Computed values

Within r2SCAN, the I1 stacking fault on (0001) in BN (P63mc) (remark: not checked against measurements) is found to have a fault energy per unit area of -126 mJ/m² and an unrelaxed fault energy of -119 mJ/m². The (111) intrinsic stacking fault in cubic AlAs (F-43m) (in a short supercell) was studied in PBEsol on r²SCAN geometries (remark: the same calculation in r2SCAN missed its lab check on alloys), where its fault energy per unit area equals 17.0 mJ/m². The antiphase boundary on (110) in CoAl (Pm-3m) (with a shift of 1/2[1-11], after sliding sideways from the ideal structure, under 3% tensile strain along the plane's normal, counting the work against that constant stress) was studied in PBEsol on r²SCAN geometries (remark: the same calculation in r2SCAN missed its lab check), where its fault energy per unit area equals 886 mJ/m². The (0001) intrinsic stacking fault with ...ABABCBCB... stacking in hexagonal CdS (P6_3mc) (under 2% compressive biaxial strain in the plane) was studied in LDA on r²SCAN geometries (remark: not checked against measurements), where its fault energy per unit area equals 1.6 mJ/m². The (001) stacking fault in orthorhombic TiGe2 (Fddd) (with a shift of 1/4[110], axes b < a < c) was studied in PBEsol on r²SCAN geometries (remark: the same calculation in r2SCAN missed its lab check), where its fault energy per unit area equals 188 mJ/m². The (0001) intrinsic stacking fault with ...ABABCBCB... stacking in hexagonal Re (P6_3/mmc) (under 2% tensile biaxial strain in the plane) was studied in r2SCAN (remark: not checked against measurements), where its fault energy per unit area equals 35.1 mJ/m². Within LDA on r²SCAN geometries, the antiphase boundary on (112) in InAs (F-43m) (after sliding sideways from the ideal structure, mean of two inequivalent boundaries) (remark: not checked against measurements; the two boundaries charge each other, so it depends on their spacing) is found to have a fault energy per unit area of 511 mJ/m². The intrinsic stacking fault on (111) in GaSb (F-43m) (with 2×10²⁰ free electrons per cm³) was studied in PBEsol on r²SCAN geometries (remark: not checked against measurements), where its fault energy per unit area equals 46.5 mJ/m². The stacking fault on (110) in WSi2 (I4/mmm) (with a shift of 1/4[1-11], under 3% tensile strain along the plane's normal, counting the work against that constant stress) was studied in r2SCAN (remark: this method missed its lab check), where its fault energy per unit area equals 572 mJ/m². Within PBEsol on r²SCAN geometries, the I₂ fault on (0001) in hcp Ru0.667Ir0.333 solid solution with random site occupancy (without segregation) (remark: the same calculation in r2SCAN missed its lab check) is found to have a stacking fault energy of 411 mJ/m². Within LDA on r²SCAN geometries, the I2-type BSF on (0001) in hexagonal Zn (P6_3/mmc) (remark: not checked against measurements) is found to have a fault energy per unit area of 142 mJ/m². The (111) coherent twin boundary in tetragonal TiAl (P4/mmm) (under 3% tensile strain along the plane's normal, counting the work against that constant stress) was studied in RPBE on r²SCAN geometries (remark: not checked against measurements), where its fault energy per unit area equals 80.5 mJ/m². Within HSE06 on r²SCAN geometries, the extrinsic stacking fault on (0001) in CdSe (P63mc) (remark: not checked against measurements) is found to have a fault energy per unit area of 1.5 mJ/m². Within r2SCAN, the (111) intrinsic stacking fault in a zinc-blende Cd0.75Zn0.25Te random alloy (without segregation) (remark: this method missed its lab check) is found to have a stacking fault energy of 11.5 mJ/m². Within PBEsol on r²SCAN geometries, the intrinsic stacking fault on (111) in Ge (Fd-3m) is found to have a fault energy per unit area of 70.3 mJ/m². Within r2SCAN, the intrinsic stacking fault (ISF) on (111) in random fcc Cu0.917Ni0.083 (without segregation) (remark: this method missed its lab check) is found to have a stacking fault energy of 65.4 mJ/m². Within r2SCAN, the intrinsic stacking fault (ISF) on (111) in random fcc Al0.833Zn0.167 (without segregation) (remark: this method missed its lab check) is found to have a stacking fault energy of 186 mJ/m². The intrinsic stacking fault on (111) in SiC (F-43m) (with 10×10²⁰ free holes per cm³) was studied in r2SCAN (remark: not checked against measurements), where its fault energy per unit area equals 8.2 mJ/m². Within LDA on r²SCAN geometries, the (111) coherent twin boundary in cubic InSb (F-43m) (a rotation twin, under 2% tensile biaxial strain in the plane) (remark: not checked against measurements) is found to have a fault energy per unit area of 22.6 mJ/m². The coherent twin boundary on (111) in Cu (Fm-3m) (under 3% compressive strain along the plane's normal, counting the work against that constant stress) was studied in RPBE on r²SCAN geometries (remark: not checked against measurements), where its fault energy per unit area equals 26.0 mJ/m². Within HSE06 on r²SCAN geometries, the antiphase boundary on (110) in ZnS (F-43m) (after sliding sideways from the ideal structure, under 3% tensile strain along the plane's normal, counting the work against that constant stress) (remark: not checked against measurements) is found to have a fault energy per unit area of 2507 mJ/m². The twin lamella three spacings thick on (111) in Rh (Fm-3m) (both faces together) was studied in RPBE on r²SCAN geometries (remark: not checked against measurements), where its fault energy per unit area equals 183 mJ/m². Within RPBE on r²SCAN geometries, the (110) APB in cubic IrAl (Pm-3m) (with a shift of 1/2[1-11], after sliding sideways from the ideal structure, under 3% tensile strain along the plane's normal, counting the work against that constant stress) (remark: the same calculation in r2SCAN missed its lab check) is found to have a fault energy per unit area of 211 mJ/m². The twinned slab bounded by two (111) twin boundaries three interplanar spacings apart in cubic InP (F-43m) (both faces together) was studied in HSE06 on r²SCAN geometries (remark: not checked against measurements), where its fault energy per unit area equals 16.1 mJ/m².